## ferroelectric LiTaO3, point defect Y_Li, using elemental reference phases for the atomic chemical potentials
HSE06 hybrid DFT results
remark: a hybrid suits this metal reservoir poorly; not checked against measurements
formation energy with Fermi level in mid gap: -4.25 eV
most stable charge with Fermi level in mid gap: 2 e
formation energy with Fermi level at valence band top (charge +2): -9.74 eV

## clean W(110) surface, reaction MoOF4 → MoF4* + O*, 1.13 nm² supercell, gas pressure 10 Pa
transition-state theory on rev-vdW-DF2//r²SCAN+rVV10 results
remark: this method missed its lab check on sticking probabilities; a higher saddle may lie on the way; a structure isn't fully relaxed
log10 of the reverse rate constant in s⁻¹ (250 °C): 4.5

## gaseous SnH2(C2H4), name: (ethylene)dihydridotin
ωB97X-D3(BJ) results
Hirshfeld charge on the Sn atom: 0.13 e
Hirshfeld charge on each lone H on the central Sn: -0.13 e
Hirshfeld charge on the ethylene ligand: 0.13 e

## clean Cu(111) surface, Zn atom (in ClZn; bonded to Cl, and to 3 Cu of the surface) of reacted ZnCl2 (split into ClZn (on Cu) and Cl (on Cu)), surface coverage 1.14 nm⁻²
PBEsol ΔSCF on r²SCAN+rVV10 geometries results
remark: its lab check passed, but had no case like this; its calibration, in a metal, may not carry over; other products may be lower
core-level Zn 2p3/2 binding energy (from the Fermi level, calibrated to one measured line): 1021.38 eV

## tetragonal CuAl2 [#140], point defect Pd_Al
RPBE on r²SCAN geometries results
remark: not checked against measurements
solution energy (against bulk Pd and bulk Al): -0.53 eV

## gas-phase dissociative electron attachment e⁻ + Ir(Me-amd)(CO)2 → Ir(CO)2 + Me-amd⁻, Me-amd: N,N'-dimethylacetamidinato
ωB97M-V//ωB97X-D3(BJ) results
remark: not checked against measurements
thermochemical threshold energy at 0 K: 2.49 eV

## bare, unpassivated (001) surface of the C54 polymorph of TiSi2, N atom (in H7NSi3; bonded to 3 Si, and to Ti of the surface) of reacted trisilylamine (split into H8NSi3 (on Si and Ti) and H (on Si and Ti)), surface coverage 0.64 nm⁻²
PBEsol ΔSCF on r²SCAN+rVV10 geometries results
remark: not checked against measurements; the thin slab distorts; the surface is metastable, as it has a lower form; other products may be lower
core-level N 1s binding-energy shift (relative to N bonded to 3 Si in gaseous SiH3(NSi2H6), after adding the adsorbate-free surface's work function): -2.28 eV

## β-Si3N4 [#176], point defect Au_Si, charge 0, spin 1/2, about C1 symmetry, nucleus: N with 2 Si at 1.69 Å and 1 Au at 2.14 Å, with the most spin
HSE06 hybrid DFT results
remark: the ground state is unsure
isotropic ¹⁴N hyperfine coupling a: 44.3 MHz
axial ¹⁴N hyperfine coupling b (A∥ = a + 2b): 18.5 MHz
quadrupole coupling eQVzz/h of ¹⁴N: 3.78 MHz
field-gradient asymmetry η: 0.86
net spin on the atom (in its Voronoi cell): 0.364 electrons
net s spin on the atom (in its PAW sphere): 0.020 electrons

## amorphous InGaZnO_x (In/Ga/Zn molar ratio 3/1/2), O atom (neighbours Ga at 1.89 Å (which has 4 O), Zn at 2.00 Å (3 O), In at 2.20 Å (6 O), In at 2.41 Å (6 O); 2.61 Å from the defect) at an O vacancy holding one H (charge +1; as H on metal; the missing O was bonded to 3 In and 1 Zn; nearest metals Zn at 1.7 Å, In at 2.2 Å, In at 2.5 Å, In at 2.6 Å and In at 3.4 Å)
r2SCAN meta-GGA results
remark: such values missed their lab check; a learned potential made the glass; includes a lasting rearrangement of the glass
quadrupole coupling C_Q of ¹⁷O: 3.07 MHz
field-gradient asymmetry η: 0.28

## the reaction MoOCl4(g) + 5 SiH3N(CH3)2(g) → MoSi2(s) + 5 CH3NCH2(g) + 2 SiCl2(g) + SiO(g) + 10 H2(g)
CCSD(T) with measured sublimation enthalpies and rev-vdW-DF2's formation energy of the solid results
reaction enthalpy at 298 K: 5.16 eV

## bare Ru(0001), Ru atom (in O2Ru; bonded to 2 O, and to 2 Ru of the surface) of reacted RuO4 (split into O2Ru (on Ru) and 2 × O (on Ru)), coverage 0.99 per nm²
PBEsol ΔSCF on r²SCAN+rVV10 geometries results
remark: not checked against measurements; other products may be lower; less sure for a transition metal in a compound
core-level Ru 3d5/2 binding-energy shift (relative to Ru bonded to 4 O in gaseous RuO4, after adding the adsorbate-free surface's work function): -8.74 eV

## Ga-substituted Al0.83Sc0.17N in the layered hexagonal phase, kept flat, with Ga at 16.7% cation-site occupancy, 0 GPa, Al32Sc8Ga8N48 quasirandom supercell, single configuration
DFT-LDA results
lattice constant a: 3.346 Å
lattice constant c: 4.242 Å